Calculated properties

r²SCAN gives orthorhombic K3VO4 (space group #62) a ρ of 2.88 g/cm³ and a cohesion energy of 4.68 eV/atom.